{"compound": "Y3Zn2Ga", "space_group": "P4/mmm, #123", "system": "neutral Zn vacancy (V_Zn), 24-atom cell, from the pure elements", "method": "r2SCAN meta-GGA", "defect formation energy [eV]": 1.41}